Calculated properties

crystal  space group  system  method  remark  electronic density of states near the Fermi level (within about 0.2 eV) [states/eV per atom]  average vF [10⁵ m/s]  strain-induced change in total energy [meV atom⁻¹]  mean in-plane normal stress in the tension-positive convention [GPa]
Mn-Fe compound MnFe  P4/mmm, no. 123  -1.5% equibiaxial strain in (100)  DFT (LDA)  doubtful  1.399  3.394  10.21  -11.60